{"formula": "intermetallic LiAuCu", "sg": "Imma", "xc": "GGA-PBEsol", "ΔH_f [eV per atom]": -0.18}
{"formula": "magnesium manganese nitride Mg2Mn2N", "sg": "P4/mmm", "xc": "AM05", "remark": "doubtful: it includes the strain energy of another functional's geometry", "ΔH_f [eV per atom]": 0.02}
{"formula": "gallium zinc oxide Ga2ZnO4", "sg": "R3m", "xc": "MACE-MPA-0 (machine-learned potential)", "ΔH_f [eV per atom]": -1.83}
{"formula": "intermetallic Cu5NiSn2", "sg": "Pmm2", "xc": "LDA", "ΔH_f [eV per atom]": 0.01}
{"formula": "RuCoSn8", "sg": "I-4c2", "xc": "SevenNet-0 (machine-learned potential)", "ΔH_f [eV per atom]": -0.12}
{"formula": "ε-FeSi-type nickel monosilicide", "xc": "revPBE", "remark": "doubtful: it includes the strain energy of another functional's geometry", "ΔH_f [eV per atom]": -0.37, "experimental value": "NiSi (Pnma): formation enthalpy -20.6 kcal/mol (298 K)"}
{"formula": "Cd3S3O10", "sg": "P2_1", "xc": "GGA-PBE", "remark": "doubtful: it includes the strain energy of another functional's geometry", "ΔH_f [eV per atom]": -1.22}
{"formula": "Si3C2Ge", "sg": "Cm", "xc": "PET-MAD-S 1.6 (machine-learned potential)", "ΔH_f [eV per atom]": 0.13}
{"formula": "lead tin oxide PbSn3O4", "case": "atomically thin sheet", "xc": "GGA-PBEsol", "ΔH_f [eV per atom]": -1.19}
{"formula": "MoReTe4", "sg": "P-6m2", "xc": "r²SCAN", "remark": "doubtful: it includes the strain energy of another functional's geometry", "ΔH_f [eV per atom]": -0.04}
{"formula": "rock salt lithium chloride", "xc": "r2SCAN+rVV10", "ΔH_f [eV per atom]": -2.12, "experimental value": "formation enthalpy -408 kJ/mol (cubic)"}
{"formula": "scandium aluminum nitride Sc4AlN5", "sg": "R-3m", "xc": "PET-OMAD-S (machine-learned potential)", "ΔH_f [eV per atom]": -1.92}
{"formula": "Ge3Sn", "sg": "R3m", "xc": "GGA-PBEsol", "remark": "doubtful: it includes the strain energy of another functional's geometry", "ΔH_f [eV per atom]": 0.05}
{"formula": "InGaNSb", "sg": "P3m1", "xc": "r²SCAN", "ΔH_f [eV per atom]": 0.03}
{"formula": "intermetallic Ag5NiSn2", "sg": "Pmm2", "xc": "RPBE", "ΔH_f [eV per atom]": 0.06}
{"formula": "SiGeO4", "sg": "Cmmm", "xc": "GGA-PBEsol", "ΔH_f [eV per atom]": -2.22}